{"compound": "hafnium", "space_group": "Fm-3m", "system": "neutral interstitial C, cell size N_atoms = 27", "method": "r2SCAN", "D(E) averaged from about 0.4 eV below to about 0.4 eV above E_F [states/eV per atom]": 1.233}
{"compound": "Si4GeC3", "space_group": "P-43m", "system": "neutral Ge vacancy, cell size N_atoms = 64", "method": "LDA", "remark": "doubtful: the average over energy may be far from the value at the Fermi level itself, and can even change the other way", "D(E) averaged from about 0.4 eV below to about 0.4 eV above E_F [states/eV per atom]": 0.056}
{"compound": "TaPbS2", "space_group": "P63/mmc", "system": "O substituting for S, 25% O", "method": "PBEsol", "D(E) averaged from about 0.4 eV below to about 0.4 eV above E_F [states/eV per atom]": 0.311}
{"compound": "MgCu3S2Se2", "space_group": "P3m1", "system": "Ag substituting for Mg, 1 in 4", "method": "r2SCAN+SOC", "D(E) averaged from about 0.4 eV below to about 0.4 eV above E_F [states/eV per atom]": 0.642}
{"compound": "Zr6CN3", "space_group": "R3", "system": "neutral N vacancy (site 2 of 3), cell size N_atoms = 30", "method": "r2SCAN", "D(E) averaged from about 0.4 eV below to about 0.4 eV above E_F [states/eV per atom]": 0.574}
{"compound": "iron indium sulfide", "space_group": "I4_1/amd", "system": "Se substitutional on S, substituted fraction x = 1/16", "method": "PBEsol", "D(E) averaged from about 0.4 eV below to about 0.4 eV above E_F [states/eV per atom]": 0.382, "spin polarization near E_F [%]": -89.20, "total spin moment m_s of the cell [Bohr magnetons]": 16, "maximum local spin moment [Bohr magnetons]": 3.064}
{"compound": "C49 titanium disilicide", "system": "neutral Si-on-Ti antisite defect, cell size N_atoms = 30", "method": "revTPSS", "D(E) averaged from about 0.4 eV below to about 0.4 eV above E_F [states/eV per atom]": 0.304}
{"compound": "WMoC", "space_group": "P2_12_12", "method": "r2SCAN", "D(E) averaged from about 0.4 eV below to about 0.4 eV above E_F [states/eV per atom]": 0.501}
{"compound": "ordered Sn0.5Ge0.5Se2", "space_group": "P-3m1", "method": "PBE+D3(BJ)", "remark": "doubtful", "D(E) averaged from about 0.4 eV below to about 0.4 eV above E_F [states/eV per atom]": 0.235}
{"compound": "R8 Ge", "space_group": "R-3", "method": "PBEsol", "D(E) averaged from about 0.4 eV below to about 0.4 eV above E_F [states/eV per atom]": 0.149}
{"compound": "MgNi2O4", "space_group": "I4_1/a", "method": "PBEsol", "D(E) averaged from about 0.4 eV below to about 0.4 eV above E_F [states/eV per atom]": 0.359, "spin polarization near E_F [%]": 75.73, "maximum local spin moment [Bohr magnetons]": 0.722}
{"compound": "niobium disilicide", "space_group": "P3_212", "system": "neutral Si vacancy, cell size N_atoms = 27", "method": "PBEsol", "remark": "doubtful: the average over energy may be far from the value at the Fermi level itself, and can even change the other way", "D(E) averaged from about 0.4 eV below to about 0.4 eV above E_F [states/eV per atom]": 0.351}
{"compound": "L12 MnNi3", "space_group": "Pm-3m", "system": "Al substituting for Ni, 16.7% Al", "method": "PBEsol", "D(E) averaged from about 0.4 eV below to about 0.4 eV above E_F [states/eV per atom]": 0.646, "spin polarization near E_F [%]": 3.78, "total spin moment m_s of the cell [Bohr magnetons]": 9.112, "maximum local spin moment [Bohr magnetons]": 3.258}
{"compound": "ε-FeSi-type nickel monosilicide", "method": "r2SCAN", "D(E) averaged from about 0.4 eV below to about 0.4 eV above E_F [states/eV per atom]": 0.326}
{"compound": "TaSiC2", "space_group": "P3m1", "system": "vanadium substitutional on Ta (site 1 of 3), 11.1% V-doped", "method": "PW91", "D(E) averaged from about 0.4 eV below to about 0.4 eV above E_F [states/eV per atom]": 0.303}
{"compound": "ordered LiGaSi0.5Ge0.5", "space_group": "P-4m2", "method": "LDA", "D(E) averaged from about 0.4 eV below to about 0.4 eV above E_F [states/eV per atom]": 0.060}